First-principles data

## Ge5Te6 (R-3m, No. 166)
r²SCAN+rVV10 results
rms displacement of Ge along c at 298 K: 0.137 Å
root mean square atomic displacement (Ge, ⊥ c, 298 K): 0.116 Å
rms displacement of Te along c at 298 K: 0.117 Å
root mean square atomic displacement (Te, ⊥ c, 298 K): 0.098 Å

## MnTa2Se4 (C2/m, No. 12)
r2SCAN meta-GGA results
u_rms(Mn) along a at 298 K: 0.111 Å
rms vibrational amplitude of Mn in the b direction at 298 K: 0.123 Å
rms displacement of Mn along c at 298 K: 0.104 Å
u_rms(Ta) along a at 298 K: 0.069 Å
rms vibrational amplitude of Ta in the b direction at 298 K: 0.073 Å
rms displacement of Ta along c at 298 K: 0.065 Å

## HoVO3 (Pnma, No. 62)
r²SCAN+U results
u_rms(O) along a at 298 K: 0.070 Å
rms vibrational amplitude of O in the b direction at 298 K: 0.075 Å
rms displacement of O along c at 298 K: 0.074 Å

## CuFeAsO6 (C2/c, No. 15)
r²SCAN+U results
u_rms(As) along a at 298 K: 0.060 Å
rms vibrational amplitude of As in the b direction at 298 K: 0.056 Å
rms displacement of As along c at 298 K: 0.067 Å
u_rms(O) along a at 298 K: 0.075 Å
rms vibrational amplitude of O in the b direction at 298 K: 0.070 Å
rms displacement of O along c at 298 K: 0.076 Å